DFT results

| Compound | Symmetry | Case | Method | Remark | Result |
|---|---|---|---|---|---|
| monoclinic GaAl2Sb3 | #9 | Sm_Ga defect | r²SCAN+rVV10 with HSE06 band edges | 4f levels left out | acceptor ionization energy (1−/0) 1.54 eV; trap depth Ec − Et (1−/0) 0.05 eV |
| α-Sr3(PO4)2(01-15) slab | #166 | top layer O, then 2 O, from the bulk band edges | DFT (r2SCAN) | - | E_vac − E_VBM 7.05 eV |
| SiGe | - | interstitial W (W_i) diffusion, ordered zinc-blende, neutral | RPA+ on r²SCAN's orbitals | At the highest saddle the closed shell isn't the lowest electronic state; If the spin changes on the way, to 2 unpaired electrons, the barrier in r2SCAN could be as low as 2.16 eV; If the spin changes on the way, to 2 unpaired electrons, the barrier in HSE06 could be as low as 2.18 eV; If the spin changes on the way, to 4 unpaired electrons, the barrier in r2SCAN in the smaller cell could be as low as 2.20 eV; r2SCAN's gap at that k-point is only 0.40 eV in one structure, and the RPA is unsure at small gaps; r2SCAN's own value at that k-point differs by 0.32 eV from that with the cell's usual sampling, so the defect's levels disperse or its state differs | three-dimensional diffusion barrier 2.53 eV |
| zinc blende ZnTe | - | V_Te defect | hybrid DFT (HSE06) | v_Te can rearrange into a lower defect | trap level Et − Ev (0/2+) 1.07 eV; trap depth Ec − Et (0/2+) 1.17 eV |
| Bi2W2O9 | Pbcn | interstitial O, in the growth that favours it most | r²SCAN with HSE06 band edges | further charges may be stable | energy of formation for net charge +4 with the electron chemical potential at the VBM -0.02 eV; energy of formation for net charge +3 with the electron chemical potential at the VBM 0.37 eV; energy of formation for net charge +2 with the electron chemical potential at the VBM 0.87 eV; energy of formation for net charge +1 with the electron chemical potential at the VBM 1.64 eV; energy of formation for net charge 0 with the electron chemical potential at the VBM 2.77 eV; energy of formation for net charge -1 with the electron chemical potential at the VBM 4.90 eV |
| monoclinic CaCr(PO4)2(11-2) slab | #12 | top layer O, then O | DFT (r2SCAN) | - | outward displacement of the outermost O atoms relative to the slab centre -0.22 Å |
| triclinic CsPO2S(100) slab | #2 | top layer O, then CsS, from the bulk band edges | r²SCAN+rVV10 | - | EA 1.30 eV |
| orthorhombic Pd3S | #63 | dilute limit of Mn doping | DFT (r2SCAN) | it replaces Pd | E_sol at the solubility limit 0.50 eV; volume change 1.3 Å³ per solute atom; solute magnetic moment 4.1 Bohr magnetons |
| C16H20CoMo6N6O22 | P-1 | - | r²SCAN+rVV10 | - | exfoliation energy 38.8 meV/Å^2; exfoliation energy 42 meV atom⁻¹; monolayer IP 3.80 eV; monolayer electron affinity 2.57 eV |
| tetragonal BaZnAsF | #129 | V_As defect | DD-RSH-CAM | - | trap level Et − Ev (2+/3+) 0.19 eV; trap depth Ec − Et (2+/3+) 1.26 eV; trap level Et − Ev (1+/2+) 0.26 eV; trap depth Ec − Et (1+/2+) 1.19 eV; trap level Et − Ev (0/1+) 1.41 eV; donor ionization energy (0/1+) 0.04 eV |
| monoclinic ZnGeAsP(001) slab | #9 | top layer half a plane of AsP, then ZnGe, from the bulk band edges | DFT (r2SCAN) | - | EA 4.13 eV |
| cubic GaP | - | Cd_Ga–V_Ga complex | DFT (r2SCAN) | Cd_Ga–v_Ga(0) can rearrange into a lower defect; the host may rearrange around Cd_Ga–v_Ga(0); Cd_Ga–v_Ga can rearrange into a lower defect | metastable acceptor ionization energy (1−/0) 0.98 eV |